SmScSi (I4/mmm) | MVS | density of states N(E) averaged over approximately E_F ± 0.2 eV 1.903 states/eV per atom | spin polarization near the Fermi level 86.86 % | highest spin magnetic moment among all atomic sites 5.417 Bohr magnetons
NpPt (010) (Cmcm), 5.1 Å thin film | DFT (r2SCAN) (remark: doubtful: the cells may be in different spin or electronic states, so their differences needn't come from the stated change) | density of states N(E) averaged over approximately E_F ± 0.2 eV 1.128 states/eV per atom | spin polarization near the Fermi level 58.77 % | highest spin magnetic moment among all atomic sites 4.051 Bohr magnetons
FeSc5 (100) (C2/m), 5.1 Å thin film | DFT (PBEsol) | density of states N(E) averaged over approximately E_F ± 0.2 eV 1.568 states/eV per atom
Ge3HfPd3Sc2 (110) (Amm2), 5.5 Å thin film | hybrid DFT (HSE06) | density of states N(E) averaged over approximately E_F ± 0.2 eV 0.442 states/eV per atom
MgPd6Zn5 (Cmmm), (010) surface, 18.4 Å film | DFT (PBEsol) | density of states N(E) averaged over approximately E_F ± 0.2 eV 0.313 states/eV per atom
Mn2Zn5 (C2/c), (100) surface, 11.7 Å film | DFT (PBEsol) (remark: not the ground state) | density of states N(E) averaged over approximately E_F ± 0.2 eV 0.666 states/eV per atom | spin polarization near the Fermi level -49.06 % | highest spin magnetic moment among all atomic sites 2.921 Bohr magnetons
Pt3Sn4 (C2/m) | DFT (r2SCAN) | density of states N(E) averaged over approximately E_F ± 0.2 eV 0.296 states/eV per atom
InIr4Se8 (001) (F-43m), 5.3 Å thin film | DFT (PBEsol) | density of states N(E) averaged over approximately E_F ± 0.2 eV 0.638 states/eV per atom
NbNi4Al5 (P4/mmm), (110) surface, 8.1 Å film | r2SCAN+rVV10 | density of states N(E) averaged over approximately E_F ± 0.2 eV 0.567 states/eV per atom
Sc2Y3 (C2/c) | hybrid DFT (HSE06) | density of states N(E) averaged over approximately E_F ± 0.2 eV 1.402 states/eV per atom
AuPtW (100) (P4/nmm), 4.2 Å thin film | DFT (r2SCAN) (remark: doubtful) | density of states N(E) averaged over approximately E_F ± 0.2 eV 0.640 states/eV per atom
TiPd4Ni3Ge4 (P-42m), (001) surface, 12.8 Å film | hybrid DFT (HSE06) | density of states N(E) averaged over approximately E_F ± 0.2 eV 0.364 states/eV per atom | spin polarization near the Fermi level -4.96 % | highest spin magnetic moment among all atomic sites 0.846 Bohr magnetons
CuGa2Pd3 (P4/mmm) | HISS+SOC | density of states N(E) averaged over approximately E_F ± 0.2 eV 0.272 states/eV per atom
CaPt2Y, (110)-cut slab, ~10 Å thick, indexed on the ordered crystal's axes, outermost Ca replaced by Sc | HISS | density of states N(E) averaged over approximately E_F ± 0.2 eV 0.449 states/eV per atom
Au2In3PtY3 (P-62m) | hybrid DFT (HSE06) | density of states N(E) averaged over approximately E_F ± 0.2 eV 0.355 states/eV per atom
Ga2MoTi2 (100) (P4/mbm), 13.5 Å thin film | BEEF-vdW | density of states N(E) averaged over approximately E_F ± 0.2 eV 0.922 states/eV per atom
Ag2FeLa5 (010) (Pbam), 12.2 Å thin film | DFT (r2SCAN) | density of states N(E) averaged over approximately E_F ± 0.2 eV 0.886 states/eV per atom
GeHf2 (101) (I4/mcm), 8.2 Å thin film | MS-B86bl | density of states N(E) averaged over approximately E_F ± 0.2 eV 0.698 states/eV per atom
AgCaGe2 (010) (P2_1/m), 4.2 Å thin film | DFT (PBEsol) | density of states N(E) averaged over approximately E_F ± 0.2 eV 0.840 states/eV per atom
Sc3Sn (111) (Pm-3m), 5.1 Å thin film | rev-vdW-DF2 | density of states N(E) averaged over approximately E_F ± 0.2 eV 1.588 states/eV per atom
CoFeSnTi (110) (F-43m), 6.3 Å thin film | DFT (r2SCAN) (remark: doubtful) | density of states N(E) averaged over approximately E_F ± 0.2 eV 0.660 states/eV per atom | spin polarization near the Fermi level -23.72 % | highest spin magnetic moment among all atomic sites 2.912 Bohr magnetons
PdNiSn2 (P-3m1), (10-10) surface, 10.4 Å film | BEEF-vdW (remark: doubtful) | density of states N(E) averaged over approximately E_F ± 0.2 eV 0.496 states/eV per atom
CoFe3Pt4 (P4/mmm) | DFT (PBEsol) | density of states N(E) averaged over approximately E_F ± 0.2 eV 0.778 states/eV per atom | spin polarization near the Fermi level -46.36 % | shear modulus (VRH average) 113.2 GPa | Hill Young's modulus E_H 293.2 GPa | c11 456.4 GPa | c12 89.74 GPa
C3Mo2Zr2 (11-20) (R3m), 7.9 Å thin film | vdW-DF3-opt1 | density of states N(E) averaged over approximately E_F ± 0.2 eV 0.678 states/eV per atom